DFT results

According to r²SCAN, PaCaAsO2 in I4mm, tetragonal has a hull distance of 35 meV per atom, an E_coh of 6.27 eV/atom, a volumetric mass density of 7.13 g/cm^3 and a formation energy per atom including spin-orbit coupling of -2.889 eV/atom.